DFT results

SrPd5Bi2, (001) film, about 12 Å thick (on the ordered crystal's own axes) by vdW-DF-cx => calculated band-gap energy 0.00 eV
(10-10)-oriented NbPdSi surface (P-62m), 9.2 Å film by r²SCAN+rVV10 => surface formation energy 2.40 J/m²